PdPtGeSi (Pc) (periodic 2/2 multilayer) was studied in r2SCAN, where its density ρ equals 10.67 g/cc, its mean distance to the closest neighbouring atom equals 2.447 Å, its lattice constant a equals 7.233 Å, its b equals 6.120 Å, its lattice parameter c equals 5.656 Å and its lattice parameter β (conventional cell) equals 90.10 deg.